r²SCAN predicts that As2 Ba1 O6 [P4132] has a volume of 13.2 Å^3/atom.
r²SCAN+rVV10 predicts that Ag1 Bi2 O6 Sb1 [R-3m] has a volume of 16.5 Å^3/atom.
r²SCAN predicts that Ta2Fe4AlSi [P4/mmm] has a volume of 12.6 Å^3/atom.
r²SCAN gives O3 Rh4 [P2/c] a volume of 11.4 Å^3/atom.